Calculated properties

Formula & Case & Functional & Remark & Work function [eV] \\
\hline
ordered FeS$_{0.5}$Se$_{0.5}$ & freestanding sheet, +3% uniaxial strain along the shortest lattice vector, other dimensions fixed & r2SCAN meta-GGA & doubtful: the k-mesh, or the interpolation on it, may be too coarse & 4.71 \\
TaMoS$_4$ & freestanding sheet & r2SCAN meta-GGA & - & 6.10 \\
HfMoTe$_4$ & freestanding sheet, in-plane strain: -0.8%, biaxial & PW91 & - & 5.13 \\
WMoO6 & sheet, +1% biaxial strain in its plane & DFT (PBE) & doubtful & 8.61 \\
ZrSeTe & freestanding sheet & rSCAN & - & 5.01 \\
HfSnSe$_4$ & freestanding sheet & DFT (PBE) & - & 5.87 \\
VPt2Te6 & sheet & DFT (PBEsol) & - & 4.79 \\
Hf$_2$TiSe$_6$ & freestanding sheet, uniaxial ΔL/L$_0$ = +1% along the in-plane direction orthogonal to a shortest lattice vector & DFT (PBEsol) & - & 5.26 \\
WHfSTe$_3$ & freestanding sheet, with the lattice vectors of WMoSTe$_3$ & DFT-LDA & doubtful & 4.92 \\
PtMoSe$_4$ & freestanding sheet & DFT (PBEsol) & - & 4.73 \\
copper monoxide & freestanding sheet & DFT (PBEsol) & - & 4.96 \\
NbMoSe$_4$ & freestanding sheet, in-plane strain: -1.6%, biaxial & DFT (PBEsol) & - & 5.49 \\
WTaTe$_4$ & freestanding sheet, in-plane strain: -1.5%, biaxial & RPBE & - & 4.65 \\
Nb2Mo2S5Se3 & sheet & revPBE & - & 5.66 \\
NbWS$_4$ & freestanding sheet, in-plane strain: +1.2%, biaxial & MS2 & - & 6.07 \\
Hf$_2$VSe$_6$ & freestanding sheet & DFT (PBEsol) & - & 5.41 \\
HfMoSe4 & sheet & DFT (PBE) & - & 5.67 \\
ordered Zr$_{0.5}$Ti$_{0.5}$SSe & freestanding sheet, uniaxial strain ε$_{xx}$ = +2%, x ∥ shortest lattice vector & DFT (PBEsol) & - & 5.46 \\
NbSSe & freestanding sheet & DFT (PBEsol) & doubtful & 5.85 \\
TiSnSSe$_3$ & freestanding sheet, uniaxial strain ε$_{xx}$ = -2%, x ∥ shortest lattice vector & DFT (PBE) & doubtful & 5.53 \\
CrTe2 & sheet, +1.6% uniaxial strain along a shortest lattice vector, other dimensions held & DFT (PBEsol) & - & 5.12 \\
MnFeSSe & freestanding sheet & DFT (PBEsol) & doubtful & 4.50 \\
ordered HfS$_{0.75}$Te$_{0.75}$Se$_{0.5}$ & freestanding sheet, in-plane strain: +2%, biaxial & DFT (PBE) & - & 4.91 \\
Nb$_2$CS$_2$ & freestanding sheet, uniaxial strain ε$_{xx}$ = +3%, x ∥ shortest lattice vector & DFT-LDA & - & 5.79 \\